First-principles data

r2SCAN+rVV10 predicts that one zinc atom adsorbed on a 1T-phase HfS2 monolayer has a distance to the nearest S atom (at its lowest site) of 3.29 Å, a height above the clean surface's outermost atom (at its lowest site) of 2.55 Å, a Bader charge (at its lowest site) of 0.10 e and a magnitude of its Hirshfeld spin moment (at its lowest site) of 0.00 μB. r2SCAN+rVV10 predicts that a single Ag adatom on 1.5%-biaxially-tensile-strained monolayer MoS2 has a distance to the nearest S atom (at its lowest site) of 2.70 Å, a height above the clean surface's outermost atom (at its lowest site) of 1.99 Å, a Bader charge (at its lowest site) of 0.30 e and a magnitude of its Hirshfeld spin moment (at its lowest site) of 0.39 μB. r2SCAN+rVV10 gives a single Mn adatom on 3%-biaxially-tensile-strained monolayer WS2 (remark: may depend on the cell and k-mesh; functionals disagree on its spin) a distance to the nearest S atom (at the easiest hop's saddle) of 2.52 Å, a height above the clean surface's outermost atom (at the easiest hop's saddle) of 1.85 Å, a Bader charge (at the easiest hop's saddle) of 0.77 e and a magnitude of its Hirshfeld spin moment (at the easiest hop's saddle) of 5.52 μB.